DFT results

Ga3B5In4P8As4 (space group C2) by DFT-PBEsol → alloy formation enthalpy from the Pmm2 parent compounds Ga2InP2As and B2InP2As 34.61 meV atom⁻¹